compound  symmetry  case  functional  remark  result
ReYbBa2O6  No. 225  neutral ytterbium monovacancy, vs. pure elements, 40 atoms/cell  revTPSS  doubtful: it includes the strain energy of another functional's geometry  formation energy 5.8 eV
Ga2Zn2Mn3  No. 12  (100) surface, slab thickness = 9.0 Å  hybrid DFT (HSE06)  -  magnetic moment 1.5 μB/atom
AlGa2P3  No. 115  neutral aluminum antisite on the gallium site (site 2 of 3), vs. pure elements, 48 atoms/cell  hybrid DFT (HSE06)  doubtful: it includes the strain energy of another functional's geometry  formation energy -0.4 eV
Al4Au3Sr2Sb  No. 115  -  hybrid DFT (HSE06)  -  density of states within about 0.4 eV of the Fermi level 0.361 states/eV per atom
tetragonal CrB  -  (100) surface, slab thickness = 4.3 Å  DFT-PBEsol  -  magnetic moment 0.3 μB/atom
IrLu4La2Te2  No. 38  -  MACE-MPA-0 (machine-learned potential)  -  formation energy -0.8 eV/atom
Au2Ti  No. 139  (101) surface, slab thickness = 6.3 Å  DFT-PBEsol  -  surface energy 2.1 J/m2
Mo3Nb5  No. 123  -  hybrid DFT (HSE06)  doubtful: it includes the strain energy of another functional's geometry  formation energy -0.1 eV/atom
Al3Ga2Sc3N8  No. 156  neutral aluminum monovacancy (site 3 of 3), 64-atom supercell  DFT (r2SCAN)  -  net spin moment of the cell 3 μB; largest spin moment on one atom 0.626 μB
Nb5Si3  No. 69  bismuth atom occupying a niobium lattice site (4-fold site), 1 of 20 replaced  hybrid DFT (HSE06)  doubtful: it includes the strain energy of another functional's geometry  substitution energy 6.2 eV
HgLiCsTe2  No. 119  -  r2SCAN+D3(BJ)  -  calculated widest gap near the Fermi level 1.112 eV; calculated gap between filled and empty levels 1.112 eV
Mo4W4Nb3  -  film with its surfaces parallel to the (100) planes, thickness ≈ 14 Å, indices referred to the ordered cell, Al substituted for the outermost W  PBEsol+DMFT  -  largest lasting moment of a d shell in the paramagnet 0.082 μB; largest instantaneous moment of a d shell 1.774 μB; mass enhancement of the quasiparticles 1.068
Ca5N2Se2  No. 12  -  DD-RSH-CAM  -  calculated band gap 2.5 eV
WTa2Si2  No. 127  neutral tantalum antisite on the tungsten site, vs. pure elements, 30 atoms/cell  hybrid DFT (HSE06)  doubtful: it includes the strain energy of another functional's geometry  formation energy -0.8 eV
Sc2SbBi  No. 57  (010) surface, slab thickness = 3.6 Å  hybrid DFT (HSE06)  -  electron affinity 4.5 eV
SnInCu  No. 166  neutral copper monovacancy, vs. pure elements, 24 atoms/cell  OFR2  doubtful: it includes the strain energy of another functional's geometry  formation energy 0.4 eV
Nb3VO10  Pm  -  DFT (LDA)  doubtful: it includes the strain energy of another functional's geometry  formation energy -2.9 eV/atom
Ga2Fe3SiGe3  No. 63  -  DFT-PBEsol  -  calculated band gap 0.0 eV
VNi2Zn  P4/mmm  Hg substituting for Zn, 1 in 8  r2SCAN+SOC  -  substitution energy 1.3 eV
scheelite WCaO4  -  hafnium atom occupying a calcium lattice site, 25% Hf doping  PBEsol+SOC  doubtful: the moment doesn't fit the electron count, so bands are partly filled on this k-mesh  net spin moment of the cell 1.055 μB; largest spin moment on one atom 0.667 μB; largest orbital moment on one atom, in size 0.082 μB
Al3PAsSb  C222  N substituting for As, 25% N  hybrid DFT (HSE06)  -  calculated widest gap near the Fermi level 0.717 eV; calculated gap between filled and empty levels 0.717 eV
InPt4Ba  No. 216  neutral platinum monovacancy, 24-atom supercell  rMS-RPBEl  -  density of states within about 0.4 eV of the Fermi level 0.436 states/eV per atom
PtTa4  No. 87  neutral tantalum antisite on the platinum site, 25-atom supercell  DFT-PBEsol  -  density of states within about 0.4 eV of the Fermi level 0.764 states/eV per atom
C2Sn5Pb  No. 25  -  rev-vdW-DF2  doubtful: it includes the strain energy of another functional's geometry  energy of mixing from CPb3 and CSn3 in the Pmmn structure 27.12 meV/atom
Ga4Pt6La  No. 187  lithium atom occupying a gallium lattice site (9-fold site), 1 of 12 replaced  DFT (r2SCAN)  -  substitution energy 0.4 eV
MgCd2ZnTe4  Pmm2  -  DSH  -  calculated widest gap near the Fermi level 2.421 eV; calculated gap between filled and empty levels 2.421 eV
Zr4C2NO  No. 166  neutral oxygen monovacancy, 32-atom supercell  OFR2  -  density of states within about 0.4 eV of the Fermi level 0.311 states/eV per atom
Co3WTi4  No. 123  -  TASK  -  density of states within about 0.2 eV of the Fermi level 0.835 states/eV per atom
Pb8AuAg3Ca4  No. 121  -  DFT-PBEsol  -  density of states within about 0.4 eV of the Fermi level 0.466 states/eV per atom; highest zone-centre vibration of the computed cell 176.2 cm⁻¹; energy of mixing from CaAgPb2 and CaAuPb2 in the P4/nmm structure -1.146 meV/atom
AgTeSe4  No. 13  (010) surface, slab thickness = 7.9 Å  hybrid DFT (HSE06)  -  work function 5.9 eV
GaCoTi2  No. 123  (110) surface, slab thickness = 3.9 Å  AM05  -  density of states within about 0.2 eV of the Fermi level 1.052 states/eV per atom
CuLaO3  No. 40  (010) surface, slab thickness = 12.7 Å  hybrid DFT (HSE06)  -  mean distance to the nearest neighbour 1.938 Å; distance between the film's outermost nuclei 10.54 Å; shortest distance between two atoms 1.790 Å